1. tetragonal hafnium tantalum carbide (Hf3TaC4) (space group P4/mmm): r²SCAN+SOC (remark: doubtful: it includes the strain energy of another functional's geometry) formation energy from the elements -1.06 eV atom⁻¹
2. tetragonal HgCsIBr2 (space group P4/mmm): PBE formation energy from the elements -1.00 eV atom⁻¹
3. Ta2Se5 (space group I4/mmm): PBEsol formation energy from the elements -0.15 eV atom⁻¹
4. CaC2-II (space group C2/c): r²SCAN (remark: doubtful: it includes the strain energy of another functional's geometry) formation energy from the elements -0.21 eV atom⁻¹; vs experimental value: CaC2 (I4/mmm): formation enthalpy -62.7 kJ/mol (298 K)
5. orthorhombic BiPO4 (space group Cmmm): PBEsol formation energy from the elements -1.37 eV atom⁻¹; vs experimental value: BiPO4 (monoclinic, P21/c): formation enthalpy -1173 kJ/mol
6. monoclinic mercury zinc sulfide (Hg2ZnS3) (space group C2): PBE+D3 (remark: doubtful: it includes the strain energy of another functional's geometry) formation energy from the elements -0.38 eV atom⁻¹
7. Na6O2BrI (space group P4/mmm): r²SCAN (remark: doubtful: it includes the strain energy of another functional's geometry) formation energy from the elements -1.56 eV atom⁻¹
8. rhombohedral Ru-Co compound RuCo (space group R-3m): PET-OMat-S (machine-learned potential) formation energy from the elements 0.20 eV atom⁻¹
9. trigonal lanthanum yttrium scandium oxide (La2YScO6) (space group P3m1): r²SCAN formation energy from the elements -3.69 eV atom⁻¹
10. Hf3S5Te, sheet: MACE-MPA-0 (machine-learned potential) formation energy from the elements -1.47 eV atom⁻¹
11. Pt3NiGe2Si2 (space group Pm): PBE formation energy from the elements -0.52 eV atom⁻¹
12. monoclinic Ag2AsO3F (space group C2/c): SevenNet-0 (machine-learned potential) formation energy from the elements -0.91 eV atom⁻¹
13. tetragonal lithium cobalt fluoride (LiCoF4) (space group I4_1/amd): PBE formation energy from the elements -2.10 eV atom⁻¹
14. Ru2PtNiSi4 (space group Pm): r²SCAN (remark: doubtful: it includes the strain energy of another functional's geometry) formation energy from the elements -0.65 eV atom⁻¹
15. trigonal lanthanum scandium nitride (LaSc2N3) (space group P-3m1): r²SCAN (remark: doubtful: it includes the strain energy of another functional's geometry) formation energy from the elements -1.79 eV atom⁻¹
16. monoclinic cadmium tin oxide (CdSnO3) (space group C2/m): LDA (remark: doubtful: it relaxed to a cell whose proportions differ from the given one's by over 8%) formation energy from the elements -1.61 eV atom⁻¹
17. Zr2Ni8AgGa (space group R3m): TPSS (remark: doubtful: it includes the strain energy of another functional's geometry) formation energy from the elements -0.40 eV atom⁻¹
18. cubic scandium tantalum iridium boride (ScTaIr6B) (space group F-43m): PBE formation energy from the elements -0.70 eV atom⁻¹
19. trigonal Pd-Mg compound Pd2Mg3 (space group P-3m1): PBEsol formation energy from the elements -0.51 eV atom⁻¹
20. orthorhombic sodium cobalt bismuth oxide (NaCo4BiO7) (space group Cmc2_1): PBE+U formation energy from the elements -1.42 eV atom⁻¹
21. monoclinic bismuth selenide (BiSe) (space group P2_1/c): PET-OMAD-S (machine-learned potential) (remark: doubtful: it includes the strain energy of another functional's geometry) formation energy from the elements -0.19 eV atom⁻¹; vs experimental value: BiSe (P-3m1): formation enthalpy -48.1 kJ/mol, or -0.249 eV/atom (298.15 K, direct synthesis calorimetry)
22. β-BeO: r²SCAN (remark: doubtful: it includes the strain energy of another functional's geometry) formation energy from the elements -2.91 eV atom⁻¹; vs experimental value: BeO (bromellite, P63mc): formation enthalpy -145.7 kcal/mol
23. hexagonal CdSe: rVV10 formation energy from the elements -0.56 eV atom⁻¹; vs experimental value: formation enthalpy -0.705 eV/atom (hexagonal)
24. tetragonal HgNd2GeO6 (space group P4/mmm): MACE-MPA-0 (machine-learned potential) formation energy from the elements -1.92 eV atom⁻¹